Calculated properties

| compound | case | method | axial stress at an applied strain of 18% [GPa] | axial stress at an applied strain of 21% [GPa] | axial stress at an applied strain of 24% [GPa] | axial stress at an applied strain of 24.75% [GPa] | axial stress at an applied strain of 25.5% [GPa] | axial stress at an applied strain of 27% [GPa] |
|---|---|---|---|---|---|---|---|---|
| pristine fcc Cu | stretched perpendicular to the (335) plane at 0 K, zero lateral and shear strain, smallest unit cell, which cannot slip, positive values tensile | DFT-PBEsol | 23.8 | 24.5 | 24.6 | 24.5 | 24.5 | 24.3 |